First-principles data

| Formula | System | Method | Final length of the Y-O bond formed in the reaction [Å] |
|---|---|---|---|
| α-Al<sub>2</sub>O<sub>3</sub>(0001) hydroxylated to 15.3 bridging OH/nm² | reaction O-H* + YCp3 → O-Y(C5H5)2* + CpH (first ligand exchange), calculated in a cell of 1.37 square nanometers | r2SCAN+rVV10 | 2.16 |